With rev-vdW-DF2, we obtain for atomic I adsorbed on Si-terminated tetragonal WSi2(112) precovered with 5.6 I per nm² (1.24 nm² cell) (remark: the surface itself rearranges; the layer rearranges into a higher form than its reference, and a lower one may exist; the layer has a lower arrangement that the search missed; may include a further rebuilding of the surface) a nearest surface Si distance from adsorbate I of 2.50 angstrom.